First-principles data

When VSnPt2Se8 [C2/m] is calculated with rVV10, the net spin moment is 0.12 μB/atom.